| compound | symmetry | case | functional | remark | result | measured |
|---|---|---|---|---|---|---|
| NbVO5 | Cm | - | PBEsol | - | conduction-band effective mass 1.21 m0 | - |
| Cr3P | I-4 | (001) biaxial strain, ε = +0.5% | MACE-MPA-0 (machine-learned potential) | doubtful | volume per atom 11.3 Å³/atom | - |
| NaFeO2 | R-3m | spins ferromagnetic | HSE06 | - | highest spin magnetic moment among all atomic sites 0.910 μB | NaFeO2 (β, Pna21): ordered moment 4.2 μB (for Fe, 290 K) |
| LaTaN2O | Fmmm | - | r²SCAN | - | lattice constant a 7.916 Å; unit-cell parameter b 8.032 Å; c-axis length 8.274 Å; volumetric mass density 9.189 g/cm³; average nearest-neighbour interatomic distance 2.148 Å; shortest bond length from Ta to its first coordination sphere 2.039 Å | - |
| FeNiGe | P6_3/mmc | +2.4% biaxial strain parallel to (11-20), zero out-of-plane strain | LDA | - | near-Fermi-level density of states (DOS, window half-width ≈ 0.2 eV) 1.165 states/eV per atom; spin polarization around the Fermi energy -50.41 %; highest spin magnetic moment among all atomic sites 1.802 μB | - |
| PbFe2SnO6 | R3 | - | PBE | - | min. optical phonon freq. at Γ (imag. as negative) 87.52 1/cm | - |
| BaPbHf2O6 | Pmm2 | - | PBEsol | - | incompressibility 161 GPa | - |
| WTaS4 | P2/m | - | PBE+D3(BJ) | - | enthalpy of formation -0.90 eV per atom | - |
| FeB | Pnma | +2% biaxial strain parallel to (010), zero out-of-plane strain | PBEsol | doubtful | E_strain 12.59 meV per atom | - |
| Li6PBi | P-6m2 | (0001) biaxial strain, ε = +1.5% | PBEsol | - | volume per atom 18.3 Å³/atom | - |
| Ni2Cu3Al5 | P4/mmm | +4.5% shear, axes [001] and [100] | EAM (force field) | - | shear stress 2.394 GPa | - |
| YF | - | sheet | r²SCAN | - | work function Φ 2.81 eV | - |